Crystal; Space group; System; Method; Remark; Surface energy [J/m²]
cadmium magnesium sulfide (CdMgS2); No. 156; (11-20) surface plane, 6.1-Å-thick slab; DFT-LDA; doubtful: it includes the strain energy of another functional's geometry; 0.68